DFT results

AK13 predicts that r-BN (R3m, #160) (+1.5% shear strain between [1-100] and [11-20]) (remark: doubtful) has an orientationally averaged effective hole mass (harmonic average) of 1.102 m₀.
WC gives AgHF₂ (P6₃/mmc, #194) (+2.4% biaxial strain in the (0001) plane) an orientationally averaged effective hole mass (harmonic average) of 4.628 m₀.
optB88-vdW gives Na4CdAs2 (R-3m) an orientationally averaged effective hole mass (harmonic average) of 0.646 m₀.
mBEEF gives Ca2HfS4 (Pbam) an orientationally averaged effective hole mass (harmonic average) of 0.752 m₀.
r2SCAN predicts that GaBiTe2 (R-3m) (remark: doubtful: the gap is so narrow that the bands may be inverted) has an orientationally averaged effective hole mass (harmonic average) of 0.054 m₀.
GLLB-SC predicts that CuPN₂ (I4̄2d, #122) (+0.8% biaxial strain in the (100) plane) (remark: doubtful) has an orientationally averaged effective hole mass (harmonic average) of 1.635 m₀.
rev-vdW-DF2 gives AsS₂ (C2/m, #12) an orientationally averaged effective hole mass (harmonic average) of 0.432 m₀.
PBEsol+D3(BJ) gives rhombohedral perovskite LaAlO₃ (+1.2% shear strain between [1-100] and [11-20]) (remark: doubtful) an orientationally averaged effective hole mass (harmonic average) of 1.488 m₀.
r2SCAN+SOC gives C₄H₇BrINTe₂ (Cc, #9) (-1% uniaxial strain along [001]) an orientationally averaged effective hole mass (harmonic average) of 2.352 m₀.
r2SCAN gives Ca2UP2O10 (C2/m) (remark: doubtful) an orientationally averaged effective hole mass (harmonic average) of 3.692 m₀.
HSE06 gives MgNbFeAl (F4̄3m, #216) (on the lattice of MgNbRuAl) (remark: doubtful) an orientationally averaged effective hole mass (harmonic average) of 0.643 m₀.
r2SCAN predicts that SrZn2F6 (C2/m) (remark: doubtful) has an orientationally averaged effective hole mass (harmonic average) of 5.410 m₀.
TM predicts that HfAl₂F₈ (C2/m, #12) (+2% biaxial strain in the (010) plane, other dimensions held) has an orientationally averaged effective hole mass (harmonic average) of 1.858 m₀.
PBEsol gives CuAlF₄ (P4̄3m, #215) (at 6 GPa) (remark: doubtful) an orientationally averaged effective hole mass (harmonic average) of 7.276 m₀.
r2SCAN predicts that Ca₂CrO₃Br (P4/nmm, #129) (remark: not the ground state) has an orientationally averaged effective hole mass (harmonic average) of 2.972 m₀ and a maximum local spin moment of 2.414 μ_B.
PBEsol+D3(BJ) predicts that CaBePH (P3m1, #156) has an orientationally averaged effective hole mass (harmonic average) of 0.325 m₀.
BLYP gives ScInS₃ (P2/m, #10) (remark: doubtful) an orientationally averaged effective hole mass (harmonic average) of 1.226 m₀.
LDA predicts that Na₂O₈IBr (I4̄m2, #119) has an orientationally averaged effective hole mass (harmonic average) of 2.165 m₀.
HLE17 predicts that Nb2Re2S7Te (Pm) has an orientationally averaged effective hole mass (harmonic average) of 1.704 m₀.
mTASK predicts that C₅FeO₅ (C2/c, #15) (at 4 GPa) (remark: doubtful) has an orientationally averaged effective hole mass (harmonic average) of 7.189 m₀.
PBEsol+D3(BJ) gives C₈H₆S₂ (P2₁/c, #14) (+1.5% uniaxial strain along [001], other dimensions held) an orientationally averaged effective hole mass (harmonic average) of 5.342 m₀.
PBEsol predicts that CaZnCdWO₆ (R3, #146) has an orientationally averaged effective hole mass (harmonic average) of 2.716 m₀ and an optical transition energy (median) of 6.366 eV.
LDA gives KO (P6₃/mmc, #194) (remark: doubtful) an orientationally averaged effective hole mass (harmonic average) of 2.518 m₀.
r2SCAN gives Y₆WO₁₂ (R3̄, #148) (+2% uniaxial strain along [0001]) (remark: doubtful) an orientationally averaged effective hole mass (harmonic average) of 2.214 m₀.
optPBE-vdW gives C₆H₁₆O₄P₂ (P1̄, #2) (at 8 GPa) an orientationally averaged effective hole mass (harmonic average) of 1.322 m₀.
r2SCAN+D3(BJ) predicts that CSe2 (P42/mnm) (remark: doubtful) has an orientationally averaged effective hole mass (harmonic average) of 1.171 m₀.
r2SCAN gives PdHgF₆ (R3̄, #148) (remark: doubtful) an orientationally averaged effective hole mass (harmonic average) of 3.055 m₀.
PBEsol predicts that LiSb3O4Br2 (Amm2) (-2% biaxial strain in the (100) plane) has an orientationally averaged effective hole mass (harmonic average) of 0.687 m₀, an E_strain of 6.000 meV/atom and a half-trace of the in-plane stress tensor (compression negative) of -2.952 GPa.
HSE06 predicts that BaCaPBr (R3̄m, #166) (remark: doubtful) has an orientationally averaged effective hole mass (harmonic average) of 5.854 m₀.
N12 gives C₂N₂Se (Pbca, #61) an orientationally averaged effective hole mass (harmonic average) of 2.059 m₀.
r2SCAN gives TlSbF₆ (R3̄, #148) an orientationally averaged effective hole mass (harmonic average) of 3.633 m₀, a Voigt–Reuss–Hill shear modulus of 9.78 GPa, a Young's modulus (Voigt–Reuss–Hill average) of 25.52 GPa, an elastic tensor component C11 of 43.85 GPa and an elastic tensor component C12 of 15.14 GPa.
r2SCAN gives SrC2 (C2/m) (remark: doubtful) an orientationally averaged effective hole mass (harmonic average) of 3.411 m₀.